Formula & Space group & Functional & Remark & Energy of mixing from InAlBSb3 and GaAlBSb3 in the Imm2 structure [meV/atom] \\
\hline
InGaAl2B2Sb6 & C2 & HSE06 hybrid DFT & doubtful: it includes the strain energy of another functional's geometry & 4.309 \\